Computed values

pseudomorphic Ni bilayer on the Cu(111) surface
functional: RPBE
remark: the added element's arrangement is assumed
WF: 4.7 eV